Calculated properties

Calculations on a Zn atom (bonded to 4 O; 3.19 Å from the defect) at an O vacancy with one H 2.5 Å away (charge -1; as H on metal; the missing O was bonded to 1 In and 3 Zn; the metals nearest to the vacant site are In at 1.6 Å, Zn at 1.8 Å, Zn at 1.8 Å, Zn at 2.1 Å and In at 3.4 Å) in amorphous indium zinc oxide with an atomic In:Zn ratio of 1:2 with LAK on r2SCAN geometries (remark: such values missed their lab check; a learned potential made the glass; it may ionize in a larger cell; metals trap two of the electrons, and in HSE06 such forms are almost never as stable as charge +1) yield a ⁶⁷Zn quadrupole coupling constant (C_Q) of 22.1 MHz.
Calculations on a Zn atom (bonded to 4 O at 1.92 to 2.04 Å) in amorphous indium zinc oxide with an atomic In:Zn ratio of 1:5 (quenched, defect-free, sample ID 5) with HSE06 on r2SCAN geometries (remark: such values missed their lab check; a learned potential made the glass) yield a ⁶⁷Zn quadrupole coupling constant (C_Q) of 23.4 MHz.
With HSE06 on r2SCAN geometries, we obtain for a Zn atom (bonded to 4 O at 1.92 to 1.98 Å) in amorphous gallium zinc oxide with an atomic Ga:Zn ratio of 1:5 (quenched, defect-free, sample ID 4) (remark: such values missed their lab check; a learned potential made the glass) a ⁶⁷Zn quadrupole coupling constant (C_Q) of -8.7 MHz.
With r2SCAN, we obtain for a Zn atom (bonded to 4 O; 2.93 Å from the defect) at interstitial H (charge +1; as a hydroxyl; nearest metals Zn at 2.2 Å, Ga at 2.5 Å, Zn at 2.5 Å, Zn at 2.9 Å and Ga at 3.0 Å) in amorphous gallium zinc oxide with an atomic Ga:Zn ratio of 1:2 (remark: such values missed their lab check; a learned potential made the glass; the sign means little, as η is near 1) a ⁶⁷Zn quadrupole coupling constant (C_Q) of -23.9 MHz and a η_Q of 0.99.